Calculated properties

harmonic transition-state theory on rev-vdW-DF2 predicts that N<sub>2</sub>H<sub>4</sub>* → NH<sub>2</sub>NH* + H* on Mo(110) precovered with 7.1 NH/nm² (1.12 nm² cell) (remark: this method missed its lab check on clean surfaces' barriers; the layer rearranges into a lower form than its reference; the layer has a lower arrangement that the search missed; the layer rearranges into a higher form than its reference, and a lower one may exist; the search may have missed a lower arrangement of the layer) has a common logarithm of the rate constant of the back reaction in s⁻¹ per site, at 300 °C and unit coverages of -1.9. LDA gives a superlattice built from repeated rutile TiO<sub>2</sub>/HfO<sub>2</sub> (100) bilayers (3 and 1 cation planes in turn, stress-free, space group P2, the ideal rutile cell's axes) (remark: not checked against measurements) a cell parameter a of 4.611 angstrom, a lattice constant b of 4.604 angstrom, a cell length c of 3.005 angstrom, a volume per formula unit of 31.90 Å^3 and a greatest deviation of any interaxial angle from 90° of 0.2 deg.